Computed values

Calculations on thortveitite-type Ca2As2O7 with DFT-HSE06 yield a calculated smallest direct band-gap energy E_g,dir of 5.71 eV and a calculated E_g (with SOC) of 5.71 eV. With r²SCANh, we obtain for AcSiS3 (space group P21/c) a magnetization M of 0.00 μ_B/atom. Calculations on RaNb2O6 (space group C2221) with DFT-r2SCAN yield a lattice thermal conductivity along the a axis at 300 K from the Boltzmann transport equation with r2SCAN of 2.38 W/(m K), a lattice thermal cond. κ_latt ∥ b (T = 300 K, r2SCAN, Boltzmann eq.) of 1.79 W/(m K), a lattice thermal conductivity along the c axis at 300 K (BTE, r2SCAN) of 1.80 W/(m K), a phonon MFP at 50% of cumulative κ_L at 300 K from the Boltzmann transport equation with r2SCAN of 16.1 nm, an average lattice thermal conductivity κ_L at 300 K without isotope scattering (Boltzmann transport equation, r2SCAN) of 1.99 W/(m K) and a four-phonon (4ph) share of scattering among the phonons responsible for heat transport at 300 K from the Peierls–Boltzmann equation in r2SCAN of 7.7 %. Calculations on Ti3MoRh (space group Cmcm) with DFT-r2SCAN yield a calculated energy gap of 0.00 eV. Calculations on YPb3 (space group Pm-3m) with DFT-r2SCAN yield a density ρ of 10.27 g/cc, an energy relative to competing phases of 18 meV per atom, a cohesive energy of 3.51 eV atom⁻¹ and a D(E_F) of 0.66 per eV per atom. With DFT-r2SCAN, we obtain for a (110) slab of B2 GdAu a workfunction of 3.26 eV. Calculations on Ta3Ge (space group I-4) with DFT-r2SCAN yield an enthalpy of formation of -0.31 eV atom⁻¹. With rev-vdW-DF2, we obtain for Sn2Te3 (space group R-3m) a density ρ of 6.50 g/cc, an energy relative to competing phases of 33 meV per atom and a D(E_F) of 0.50 per eV per atom. Calculations on a (101) slab of Sc5SiSe5 (space group C2/m) with DFT-r2SCAN yield a workfunction of 3.87 eV. Calculations on HgSbP (space group R3m) with DFT-r2SCAN yield a plasma energy (minimum over polarisation directions) of 1.65 eV, a ratio of the second-largest to the largest principal plasma energy of 0.73, a solar absorption efficiency of a flat surface of 58 %, a daylight transmittance at a film thickness of 10 nm of 23 %, a localized surface plasmon resonance quality factor −ε_1/ε_2 at 633 nm of 0.00 and a R(633 nm) of 44 %. Calculations on YCo3Ni2 (space group Cmmm) with DFT-r2SCAN yield an enthalpy of formation of -0.14 eV atom⁻¹. With r²SCAN+D4, we obtain for a (0001) slab of HgP4 (space group P-3m1) an ionisation energy of 5.27 eV. Calculations on a (103) slab of Li2HgTl (space group P4/mmm) with r²SCAN+rVV10 yield a surface energy γ of 0.71 J/m2. With DFT-r2SCAN, we obtain for MnCo5Al4 (space group P4/mmm) (remark: the magnetic order is undecided) a magnetization M of 0.48 μ_B/atom. Calculations on HfMnAs (space group Pnma) with r²SCAN+DMFT at 600 K with a fixed double counting yield a relative change in resistivity for a tenfold reduction in the assumed scattering rate of 1 %, a thermoelectric power factor S²σ of the paramagnetic phase at 600 K from DMFT of 0.1 μW/(cm K²) and a κ_el (DMFT, PM phase, T = 600 K) of 6.5 W/(m K). Calculations on CdBeS2 (space group I-42d) with AMSET without the carriers' screening of phonons (r²SCAN's bands fitted to HSE06's, with spin-orbit coupling) yield a μ_h (AMSET, 600 K) of 7 cm²/Vs, a peak thermoelectric power factor (PF) for holes calculated with AMSET at 600 K of 11.0 μW/(cm K²), a Seebeck coefficient calculated with AMSET at 600 K and a hole concentration of 10¹⁹ cm⁻³ of 465 uV/K, a peak p-type ZT at 600 K with an assumed lattice thermal conductivity of 0.44, an AMSET hole mobility along the second-best axis at 600 K of 7 cm²/Vs and a polar optical phonon scattering rate of holes in the pure crystal at 600 K of 246.7 per ps. With DFT-r2SCAN, we obtain for K6ZnSe4 (space group P63mc) an enthalpy of formation of -1.29 eV atom⁻¹. Calculations on Zr3GeO8 (space group P-43m) with DFT-r2SCAN yield a lattice thermal conductivity along the a axis at 300 K from the Boltzmann transport equation with r2SCAN of 7.63 W/(m K), a lattice thermal cond. κ_latt ∥ b (T = 300 K, r2SCAN, Boltzmann eq.) of 7.63 W/(m K), a lattice thermal conductivity along the c axis at 300 K (BTE, r2SCAN) of 7.63 W/(m K), a phonon MFP at 50% of cumulative κ_L at 300 K from the Boltzmann transport equation with r2SCAN of 24.7 nm, an average lattice thermal conductivity κ_L at 300 K without isotope scattering (Boltzmann transport equation, r2SCAN) of 7.71 W/(m K) and a four-phonon (4ph) share of scattering among the phonons responsible for heat transport at 300 K from the Peierls–Boltzmann equation in r2SCAN of 4.0 %. Calculations on Y12MgNi6 (space group Im-3) with DFT-r2SCAN yield an avg. imaginary dielectric constant from band-to-band transitions (800–2500 nm) of 41.0, a spectrally averaged (700–1350 nm) volume-normalised absorption of a small nanosphere in water of 5.5 μm² per μm³ and a spectrally averaged (400–700 nm) volume-normalised absorption of a small nanosphere in water of 18.3 μm² per μm³. With r²SCAN+rVV10, we obtain for the (211) surface of Sc4MgIn3 (space group I4/mmm) a surface energy γ of 1.44 J/m2. Calculations on half-Heusler YPtBi (gap: HSE06) with Meep, on r²SCAN yield a best focus (BF) difference between two pitches on the photomask of 8.4 nm and a dense-line contrast of the mask of 92.8 %. Calculations on a (111) slab of Hf2Zr2O (space group P4/mmm) with DFT-r2SCAN yield a workfunction of 4.25 eV. With DFT-r2SCAN, we obtain for a (110) slab of D022 NbAl3 a surface energy γ of 2.06 J/m2. With DFT-HSE06, we obtain for CuScSnS3 (space group Cmc21) a magnetization M of 0.00 μ_B/atom.